crystal, space group, case, functional, work function [eV], measured
RhBiSb, "P2_1/c, monoclinic", (100)-oriented surface, RPBE, 4.21, -
fcc iridium, "Fm-3m, cubic", (211)-oriented surface, r2SCAN+rVV10, 5.37, Ir (Fm-3m): work function 5.67 eV (one particular crystal face)
CePt2Si2, "P4/nmm, tetragonal", (112)-oriented surface, DFT-r2SCAN, 3.92, -
YNi2Ga, "P6_3/mmc, hexagonal", "(11-24)-oriented surface, spin-restricted", r2SCAN+rVV10, 3.81, -
Mn2FePb3, Cmmm, (110) surface, DFT-r2SCAN, 4.10, -
GaTi6N3, "P2_1/m, monoclinic", (100)-oriented surface, DFT-r2SCAN, 3.98, -
Sb3Se4, C2/m, (001) surface, r2SCAN+rVV10, 4.67, -
zeta′-Ag2Ga, -, (30-32)-oriented surface, DFT-r2SCAN, 4.33, -